Calculations on Ni adsorbed on free-standing single-layer GaSe with HSE06 (remark: the same atoms are lower as another defect; a hybrid suits the metal reservoir poorly; not checked against measurements) yield a ΔH$_f$(q = 0) vs fcc Ni of 2.06 eV. Calculations on a Zn atom (bonded to 4 O at 1.89 to 2.07 Å and 1 Zn at 2.70 Å; 3.2 Å from the defect's centre; 4.4 Å into the amorphous InGaZn4O7 from the interface) at C on O's site with added H (charge +3; 1.8 Å into the amorphous InGaZn4O7 from the interface) in a stack of amorphous Al$_2$O$_3$ film on amorphous InGaZn$_4$O$_7$ with HSE06 ΔSCF (remark: atoms' shifts narrowly missed their lab check; one small model of the interface; includes a wider rearrangement of the stack; a lower structure may be missing) yield a Zn 2p chemical shift relative to the same atom in the absence of the defect of 1.22 eV.